DFT results

Al2 In1 N6 Sc3 [No. 38], using the Sc3GaAl2N6 cell parameters / r2SCAN / average nearest-neighbor distance ⟨dNN⟩ 1.975 angstrom / mean bond length between the In site and its 5 nearest neighbours 2.183 angstrom
Ag2 Lu1 [No. 139] / PBE / length of lattice vector a 3.676 angstrom / cell length c 9.193 angstrom / crystallographic density Dx 10.45 g/cc / average nearest-neighbor distance ⟨dNN⟩ 3.007 angstrom [measured: a = 3.628, c = 9.113 Å (MoSi2 type)]
ordered Ge0.5Si0.5O2 [No. 65], (001) biaxial strain, ε = +1.6% / SevenNet-l3i5 (machine-learned potential) / V/N 9.0 Å³/atom
Au3Cu5In8 [P-3m1] / SevenNet-0 (machine-learned potential) / lowest zone-center optical phonon frequency (negative if imaginary) 22.05 cm-1
Ge2 Nb1 Zr1 [No. 71] / PBE / E_form -0.42 eV atom⁻¹
RuCo2Cu [Imm2], -4.5% uniaxial strain along [010] / SCAN / total magnetic moment per atom 1.03 Bohr magnetons per atom
GeSb2Se2Te2, sheet / LDA (remark: doubtful) / E_vac − E_CBM 5.38 eV
ordered In1.5Ga0.5O3 [No. 146], (0001) biaxial strain, ε = +3% / PBE / length of lattice vector a 5.618 angstrom / cell length c 14.07 angstrom / crystallographic density Dx 6.606 g/cc / average nearest-neighbor distance ⟨dNN⟩ 2.109 angstrom / shortest In–X distance (X in the first shell) 2.165 angstrom / longest In–X distance (X = first-shell neighbor) 2.340 angstrom
dinickel germanide [No. 62], shear strain of +6.75% between the [010] and [001] directions / LDA / calculated band-gap energy 0.00 eV
ordered In0.5Ga0.5N [No. 186], pressure: 6 GPa / PBE / V/N 12.6 Å³/atom
Fe1 O12 V7 [No. 8] / r2SCAN / largest on-site spin moment 3.630 μ_B
Pt1 S2 Se2 Ti1 [No. 164] / rev-vdW-DF2 / V/N 20.3 Å³/atom